DFT results

At the HSE06 ΔSCF on r2SCAN+rVV10 geometries level, a Cl atom (bonded to Ta; Cl-Ta 2.36 Å) of intact adsorbed TaCl5 on pristine α-Al2O3(0001) (areal coverage of 0.73 per square nanometer) (remark: not checked against measurements) shows a Cl 2p3/2 CLS (ref. Cl bonded to Ta in TaCl5 gas, heavy-neighbour distance 2.32 Å) of -2.14 eV.
At the transition-state theory on ωB97M-V//r2SCAN+rVV10 level, tetrakis(tert-butoxo)hafnium adsorbed on a-WO3 with 4.1 OH/nm² (W native oxide model) (1.46 nm² slab cell, gas phase at 10 Pa) (remark: not checked against measurements; one patch of a glass that a learned potential made) shows a base-10 logarithm of the equilibrium fractional coverage of the intact adsorbate at 250 °C, without reactions of -2.9.